First-principles data

Calculations on tetragonal Mg-Zr-Ti compound Mg$_2$ZrTi [P4mm, tetragonal] with r²SCAN yield an ε″ (interband, 3 eV) of 15 and an ε″ (interband, 5 eV) of 4.1.

With r²SCAN, we obtain for SmCr2Si2 [I4/mmm] an ε″ (interband, 0.5 eV) of 9.6, an ε″ (interband, 0.75 eV) of 27, an ε″ (interband, 1 eV) of 22, an ε″ (interband, 1.25 eV) of 19, an ε″ (interband, 1.5 eV) of 13 and an ε″ (interband, 2 eV) of 27.

With r²SCAN, we obtain for Ni3AuAl2 [P4/mmm] an ε″ (interband, 0.5 eV) of 40, an ε″ (interband, 0.75 eV) of 33, an ε″ (interband, 1 eV) of 39, an ε″ (interband, 1.25 eV) of 25, an ε″ (interband, 1.5 eV) of 18 and an ε″ (interband, 2 eV) of 13.

Calculations on CaIr2GaGe [P4/nmm] with r²SCAN yield an ε″ (interband, 3 eV) of 12 and an ε″ (interband, 5 eV) of 5.3.

With r²SCAN+rVV10, we obtain for rhombohedral La$_2$GeTe [R$\bar{3}$m, rhombohedral] an ε″ (interband, 3 eV) of 9.5 and an ε″ (interband, 5 eV) of 9.6.

Calculations on orthorhombic La-Au-In compound La$_5$AuIn$_2$ [Pbam, orthorhombic] with r²SCAN yield an ε″ (interband, 0.5 eV) of 63, an ε″ (interband, 0.75 eV) of 54, an ε″ (interband, 1 eV) of 41, an ε″ (interband, 1.25 eV) of 34, an ε″ (interband, 1.5 eV) of 29 and an ε″ (interband, 2 eV) of 18.

Calculations on orthorhombic Pr$_2$Pt$_3$Si$_5$ (praseodymium platinum silicide) [Ibam, orthorhombic] with r²SCAN yield an ε″ (interband, 3 eV) of 15 and an ε″ (interband, 5 eV) of 9.4.

Calculations on tetragonal BaAu$_2$P (barium gold phosphide) [I$\bar{4}$m2, tetragonal] with r²SCAN+rVV10 yield an ε″ (interband, 0.5 eV) of 6.4, an ε″ (interband, 0.75 eV) of 5.0, an ε″ (interband, 1 eV) of 4.9, an ε″ (interband, 1.25 eV) of 5.2, an ε″ (interband, 1.5 eV) of 6.5 and an ε″ (interband, 2 eV) of 3.9.

Calculations on tetragonal Ca-Pd-Au-Al compound Ca$_2$Pd$_3$AuAl$_4$ [P$\bar{4}$m2, tetragonal] with r²SCAN yield an ε″ (interband, 3 eV) of 4.3 and an ε″ (interband, 5 eV) of 5.3.

Calculations on trigonal Cr-Fe compound CrFe$_2$ [P$\bar{3}$m1, trigonal] with r²SCAN yield an ε″ (interband, 3 eV) of 29 and an ε″ (interband, 5 eV) of 7.7.

With r²SCAN, we obtain for tetragonal Cu$_5$AlP (copper aluminum phosphide) [P4/mmm, tetragonal] an ε″ (interband, 0.5 eV) of 33, an ε″ (interband, 0.75 eV) of 37, an ε″ (interband, 1 eV) of 31, an ε″ (interband, 1.25 eV) of 21, an ε″ (interband, 1.5 eV) of 15 and an ε″ (interband, 2 eV) of 14.

Calculations on orthorhombic Sr-Ir-In compound SrIrIn$_2$ [Cmcm, orthorhombic] with r²SCAN yield an ε″ (interband, 0.5 eV) of 42, an ε″ (interband, 0.75 eV) of 31, an ε″ (interband, 1 eV) of 26, an ε″ (interband, 1.25 eV) of 22, an ε″ (interband, 1.5 eV) of 18 and an ε″ (interband, 2 eV) of 13.